Calculated properties

Crystal, System, Theory, Remark, Result
amorphous HfSiO4, "interstitial Al, mean over sites, Fermi level at the valence band's top, against fcc Al", DFT (r2SCAN), the same calculation in HSE06 failed its lab check; a learned potential made the glass, formation energy of the +3 charge state -7.92 eV; formation energy of the +2 charge state -4.85 eV; formation energy of the +1 charge state -2.08 eV
Zr2Al2O7 glass, "Zr-site La, mean over sites, Fermi level at the valence band's top, against double hcp La and ω-Zr", DFT (r2SCAN), the same calculation in HSE06 failed its lab check; a learned potential made the glass, formation energy of the 0 charge state 2.71 eV; formation energy of the -1 charge state 3.20 eV
SiO2 glass, "O-site C, averaged over sites, E_F = E_VBM, chemical potentials from graphite and the O2 molecule", DFT (r2SCAN), the same calculation in HSE06 failed its lab check; a learned potential made the glass, formation energy of the +2 charge state 6.21 eV; formation energy of the +1 charge state 6.48 eV; formation energy of the 0 charge state 8.00 eV; formation energy of the -1 charge state 12.26 eV; formation energy of the -2 charge state 18.04 eV
TiO2 glass, "Ti-site Cd, site average, Fermi energy at the valence band edge, μ_Cd from hcp Cd, μ_Ti from ω-Ti", DFT (r2SCAN), the same calculation in HSE06 failed its lab check; a learned potential made the glass, formation energy of the 0 charge state 7.91 eV; formation energy of the -1 charge state 9.51 eV; formation energy of the -2 charge state 10.11 eV